crystal & space group & theory & rigidity modulus [GPa] & elastic modulus (E) [GPa] \\
\hline
Mg6SSe5 & C2/m, monoclinic & r2SCAN & 48 & 118 \\
Li3Lu3Pb2Te8 & R-3m, rhombohedral & r²SCAN+rVV10 & 24 & 59 \\